Simulation summary

Crystal  System  Functional  Result
[SnF3]⁻(aq)  trigonal-pyramidal shape, multiplicity 1  ωB97M-V/SMD//B3LYP-D4 with no outer waters  Wiberg bond order of the Sn–F bond 0.47
[SnF(OH)4(H2O)]⁻(aq)  octahedrally coordinated, singlet spin state  ωB97M-V/SMD//B3LYP-D4 with no outer waters  Wiberg bond order of the Sn–F bond 0.42; minimum tin–hydroxide Wiberg bond index 0.55; largest Sn–hydroxide Wiberg bond order 0.58; Sn–OH2 Wiberg bond index 0.22
SnF(H2O)5³⁺ (aq)  octahedrally coordinated, singlet spin state  ωB97M-V/SMD//B3LYP-D4 with no outer waters  Wiberg bond order of the Sn–F bond 0.59; WBI_min(Sn–OH2) 0.41; maximum tin–water bond order (Wiberg) 0.43